Calculated properties

Ge (Fd-3m) with Sb on 3.12% of the Ge sites (1.4×10²¹ cm⁻³), periodic array of neutral dopants, at the undoped r2SCAN lattice, no spin-orbit coupling, conduction band edge taken at L by LAK on r2SCAN geometries (remark: not checked against measurements) → shift on doping of the lowest level into which the conduction band edge splits -0.147 eV, spectral weight of the lowest level into which the conduction band edge splits 25 %, shift on doping of the second-lowest level into which the conduction band edge splits -0.078 eV, spectral weight of the second-lowest level into which the conduction band edge splits 75 %
slab of GaP(001)-2×2 with an adlayer of H atoms, reaction P2(g) → P2* (adsorption of a growth species), one H on each dimer, 1.18 nm² cell by r2SCAN+rVV10 → shortest bond from the adsorbed P to the surface's P 2.23 Å, shortest bond from the adsorbed P to the surface's Ga 2.64 Å
amorphous 2:3:1 indium-gallium-zinc oxide, O atom (neighbours Ga at 1.83 Å (which has 4 O), Zn at 1.93 Å (5 O), In at 2.09 Å (4 O); 3.13 Å from the defect) at an O vacancy (charge +1; the missing O was bonded to 3 In; nearest metals In at 2.0 Å, In at 2.1 Å, In at 2.5 Å, Zn at 3.4 Å and Ga at 3.5 Å) by r2SCAN (remark: a learned potential made the glass; this form is never the stable one in HSE06) → net s spin on the atom (in its PAW sphere) 0.004 electrons, net p spin on the atom (in its PAW sphere) 0.050 electrons
otherwise clean Ge(001)-2×1 with one C atom as the first atom's dimer partner, reaction Cl* + H* → HCl(g) (recombinative desorption) at neighbouring atoms of two dimers in one row (Ge-Cl and Ge-H), 2.56 nm² slab cell by RPBE//r2SCAN+rVV10 (remark: r2SCAN+rVV10 missed its lab check on barriers) → activation barrier 1.46 eV, reverse barrier (from the adsorbed products) 0.34 eV